First-principles data

| Formula | System | Functional | Result |
|---|---|---|---|
| wurtzite aluminum nitride | S-Ge pair (S$_{\mathrm{N}}$–Ge$_{\mathrm{Al}}$), charge -1, spin 1/2, about Cs symmetry, nucleus: N with 4 Al at 1.86 to 1.92 Å, 3.11 Å from the atom with the most spin, mean of 2 alike | DD-PBE0 on HSE06 geometries | ¹⁴N isotropic hyperfine coupling constant 8.50 MHz; ¹⁴N anisotropic hyperfine constant b (A∥ = a + 2b) 0.76 MHz; ¹⁴N NQCC 0.26 MHz; net unpaired spin inside the atomic Voronoi polyhedron 0.020 electrons |
| h-boron nitride | O-O pair (O$_{\mathrm{N}}$–O$_{\mathrm{N}}$), at the measured lattice, charge +1, spin 1/2, about Cs symmetry, nucleus: N with 3 B at 1.44 Å, 3.11 Å from the atom with the most spin | HSE06 | ¹⁴N isotropic hyperfine coupling constant 9.39 MHz; ¹⁴N anisotropic hyperfine constant b (A∥ = a + 2b) 1.93 MHz; ¹⁴N NQCC -0.15 MHz; η 0.08; net unpaired spin inside the atomic Voronoi polyhedron 0.045 electrons; s-projected spin magnetization within the atom's PAW sphere 0.003 electrons |
| alpha-gallium nitride | Li-In pair (Li$_{\mathrm{Ga}}$–In$_{\mathrm{Ga}}$), charge 0, spin 1, about C1 symmetry, nucleus: N with 3 Ga at 1.94 to 1.96 Å and 1 Li at 2.26 Å, with the most spin | HSE06 | ¹⁴N isotropic hyperfine coupling constant 12.9 MHz; ¹⁴N anisotropic hyperfine constant b (A∥ = a + 2b) 17.5 MHz; ¹⁴N NQCC 4.28 MHz; η 0.03; net unpaired spin inside the atomic Voronoi polyhedron 0.754 electrons; s-projected spin magnetization within the atom's PAW sphere 0.019 electrons |